a-InGaZnO₄ (low density, 4.75 g/cc), Zn atom (bonded to 4 O; 2.36 Å from the defect) at interstitial H (charge -1; as H on metal; nearest metals Ga at 1.6 Å, Zn at 2.4 Å, Ga at 3.3 Å, Zn at 3.4 Å and Zn at 3.5 Å) | HSE06 on r2SCAN geometries (remark: such values missed their lab check; a learned potential made the glass; usually not the lowest form at this charge) | ⁶⁷Zn quadrupole coupling constant (C_Q) -28.8 MHz